Simulation summary

Q: What does r2SCAN+D3(BJ) give for a neutral gallium-on-indium antisite (site 1 of 5) in ordered In$_{0.625}$Ga$_{0.375}$Te$_{0.5}$Se$_{0.5}$ (Cm, No. 8) (supercell of 48 atoms)?
A: The average outward breathing displacement of the defect's nearest neighbours is -0.142 Å and the maximum change in position of a host atom is 0.189 Å.

Q: What does PBEsol+DMFT give for Al$_3$Co$_2$ (I4/mmm, No. 139)?
A: The largest local d moment surviving at long times in the paramagnet is 0.302 μB, the largest instantaneous d-shell magnetic moment is 1.334 μB and the quasi-particle mass in units of the bare band mass is 1.604.

Q: What does HSE06 give for Cd substituting for Ga in Sr3Ga3Si2SbO14 (P321) (11.1% Cd)?
A: The cell parameter a is 8.312 Å, the unit cell dimension c is 5.130 Å, the doped-site bond distance d$_{avg}$, averaged over the 4 nearest neighbours is 2.111 Å and the per-atom volume change ΔV/V$_0$ is 1.281 %.

Task: estimate the MACE-MPA-0 (machine-learned potential) result for a neutral missing gallium atom (site 2 of 3) in Ga$_3$As$_2$Sb (P-4m2, No. 115) (relative to the pure elements, supercell of 24 atoms).
Answer: E$_{form}$ 1.74 eV

Q: What does r2SCAN give for NiCu$_3$V$_4$ (Fmm2, No. 42)?
A: The average distance from Cu to its 12 nearest neighbors is 2.579 Å.

Q: What does PBEsol give for substitutional lead on the sodium site in AlAg$_2$NaF$_6$ (R-3, No. 148) (substitution level 1/4)?
A: The substitutional energy is 2.97 eV.

Q: What does r2SCAN+rVV10 give for neutral interstitial hydrogen in Bi$_2$Pb$_2$S$_3$Po$_2$ (P-3m1, No. 164) (supercell of 36 atoms)?
A: The maximum change in position of a host atom is 0.031 Å.

Q: What does HSE06 give for neutral interstitial nitrogen in BiSnPt$_2$ (P-6m2, No. 187) (relative to the pure elements, supercell of 32 atoms) (remark: doubtful: it includes the strain energy of another functional's geometry)?
A: The E$_{form}$ is 3.52 eV.

Task: estimate the PBEsol result for substitutional selenium on the oxygen site (next to 1 Fe and 1 Ti) in TiFeBiSrO$_6$ (R3, No. 146) (substitution level 1/24) (remark: not the ground state).
Answer: cell spin magnetic moment 20 μB and highest spin moment of any atom 3.703 μB

Q: What does HSE06 give for the (100) surface of Pt$_2$Ir$_2$La$_2$P$_3$ (I-4m2, No. 119) (4.1 Å thick)?
A: The calculated electronic band gap is 0.00 eV.

Task: estimate the HSE06 result for the (001) surface of BeLiN (P2$_1$/c, No. 14) (4.7 Å thick).
Answer: calculated minimum direct energy gap 2.522 eV

Task: estimate the PBEsol result for the (110) surface of HfIn$_2$Cl$_2$Br$_4$ (C2/m, No. 12) (11.7 Å thick).
Answer: valence band maximum below the vacuum level 6.07 eV

Task: estimate the OFR2 result for PbSiGe$_{16}$C$_2$ (Pm, No. 6).
Answer: density of states N(E) averaged over approximately E$_F$ ± 0.4 eV 0.150 states/eV per atom

Task: estimate the PBEsol result for the (010) surface of Rb3LaCl6 (C2/m) (8.0 Å film).
Answer: specific surface energy 0.12 J/m²

Task: estimate the PBEsol result for a neutral native aluminum interstitial in Al$_3$Ga$_3$N$_5$P (Cm, No. 8) (relative to the pure elements, supercell of 36 atoms).
Answer: E$_{form}$ 3.94 eV

Task: estimate the r2SCAN+rVV10 result for the (0001) surface of Sc4Pd2Al (R-3m) (22.0 Å film).
Answer: calculated electronic band gap 0.00 eV

Task: estimate the HSE06+D3(BJ) result for substitutional calcium on the tin site (site 2 of 2) in tin disulfide (SnS$_2$) (R-3m, No. 166) (substitution level 1/12) (remark: doubtful: it includes the strain energy of another functional's geometry).
Answer: substitutional energy 0.28 eV

Q: What does BLYP give for substitutional tellurium on the antimony site in Mg$_2$BaSb$_2$ (C2/c, No. 15) (substitution level 1/16)?
A: The highest spin moment of any atom is 0.022 μB.

Task: estimate the HSE06 result for Cd$_4$Mg$_2$Se$_3$Te$_3$ (Cm, No. 8).
Answer: calculated width of the largest electronic gap close to E$_F$ 1.496 eV and calculated energy of the lowest unoccupied state relative to the highest occupied state 1.496 eV

Q: What does HSE06 give for the (110) surface of Zr$_3$HfCN$_3$ (P4mm, No. 99) (9.1 Å thick)?
A: The density of states N(E) averaged over approximately E$_F$ ± 0.2 eV is 0.211 states/eV per atom.

Q: What does PET-MAD-S 1.6 (machine-learned potential) give for the (100) surface of WTa$_2$Zr$_2$C$_5$ (C2/m, No. 12) (13.8 Å thick)?
A: The specific surface energy is 3.49 J/m².

Q: What does PBEsol give for the (010) surface of Pd$_4$Pt$_3$Hf (Immm, No. 71) (6.0 Å thick)?
A: The density of states N(E) averaged over approximately E$_F$ ± 0.2 eV is 1.058 states/eV per atom.

Q: What does SevenNet-0 (machine-learned potential) give for substitutional rhenium on the tungsten site in δ-tungsten mononitride (P-6m2, No. 187) (substitution level 1/18)?
A: The substitutional energy is 0.99 eV.

Task: estimate the PBEsol result for a neutral S interstitial in Cu5Si2S7 (C2) (28-atom cell) (remark: doubtful: it relaxed to a cell whose proportions differ from the given one's by over 8%).
Answer: density of states N(E) averaged over approximately E$_F$ ± 0.4 eV 0.360 states/eV per atom